Computed values

FeIrMgO6 [P-31c]; r²SCAN+U; Fermi-level DOS including spin-orbit effects 0.35 per eV per atom